{"formula": "InGaZnO₄ in a low-density amorphous state at 5.24 g/cm³", "case": "O atom (bonded to 2 In and 2 Zn; to 2 In and 1 Zn without the defect; 3.57 Å from the defect) at an O vacancy (charge +2; the missing O was bonded to 1 In, 1 Ga and 1 Zn; nearest metals Ga at 2.1 Å, In at 2.4 Å, Zn at 2.4 Å, Zn at 2.8 Å and In at 3.2 Å)", "xc": "r2SCAN", "remark": "not checked against measurements; a learned potential made the glass; without the cell's charged background, about 0.2 eV higher per unit of positive charge; with the core hole its sign may differ", "initial-state O 1s core-level shift (CLS) from the mean O binding energy in the defect-free film [eV]": -0.17, "initial-state chemical shift of the O 1s XPS binding energy from the same atom's defect-free value [eV]": 0.20}
{"formula": "methylated amorphous SiO₂ as a model for SiOCH, with 2.8 Si–CH₃ nm⁻² and 1.4 OH nm⁻²", "case": "reaction RuCpEt(CO)2 → Ru(C5H5)Et(CO)* + CO (RuCpEt(CO)2 = dicarbonyl(cyclopentadienyl)(ethyl)ruthenium), surface cell area 1.45 nm², p = 10 Pa", "xc": "transition-state theory on HSE06-D3(BJ)//r2SCAN+rVV10", "remark": "r2SCAN+rVV10 missed its lab check on sticking probabilities; one patch of a glass that a learned potential made; the slab may have a lower form; with estimated vibrations", "log10 of the site-normalized net reaction rate in s⁻¹ at 150 °C, with competing channels neglected": -18.5, "log10 of the site-normalized net reaction rate in s⁻¹ at 250 °C, with competing channels neglected": -15.3, "log10 of the site-normalized net reaction rate in s⁻¹ at 350 °C, with competing channels neglected": -13.1, "log10 of the site-normalized net reaction rate in s⁻¹ at 450 °C, with competing channels neglected": -11.4}
{"formula": "a single Ru adatom at a B step (with a triangular microfacet), with Ti in every third site of its edge, of Ru(0001)", "xc": "PBEsol", "remark": "the same calculation in r2SCAN+rVV10 missed its lab check on metal adatoms; functionals disagree on its spin; the added element's arrangement is assumed; one such structure, met by chance", "ΔE_ads relative to the free atom, after incorporation into or rearrangement of the surface [eV]": -7.334}
{"formula": "fluorinated monoclinic HfO₂(1̄11) at a coverage of 18.3 F nm⁻²", "case": "one impact of a neutral 25 eV H atom, incident along the normal, aimed at a point 0.1 Å from the highest Hf atom, on a line that passes 0.54 Å from F 1.8 Å above the top and 0.10 Å from Hf at the top, slab at 0 K", "xc": "r2SCAN molecular dynamics", "remark": "not checked against measurements; one trajectory, not a mean", "final number of broken substrate bonds": 0.00}